{"compound": "BiAgP₂Se₆", "space_group": "R3̄", "method": "r²SCAN", "crystal cohesive energy [eV/atom]": 2.96}
{"compound": "AlTi₂N", "space_group": "P6₃/mmc", "method": "revPBE", "ΔEf [eV/atom]": -1.1}